perovskite SrHfO3 with 1 Bi for Sr and 1 K for Sr in 8 formula units (lowest arrangement found, stress-free, space group Pm, pseudocubic axes a ≤ b ≤ c) was studied in r²SCAN+rVV10 (remark: not checked against measurements; includes local shifts around the defects), where its mean polar displacement Δ_Hf along a equals 0.000 Å, its mean polar displacement Δ_Hf along b equals 0.000 Å and its c component of the average Hf polar displacement equals 0.025 Å.